Simulation summary

beta-Si3N4 [P6_3/m, no. 176], Pt interstitial (Pt_{i}), charge state q = 0 / hybrid DFT (HSE06) / on-site force constant of Pt along the softest direction 4.7 eV/Å² / on-site IFC of Pt (intermediate axis) 6.2 eV/Å² / maximum principal value of the onsite force-constant tensor Φii of the platinum atom 6.2 eV/Å²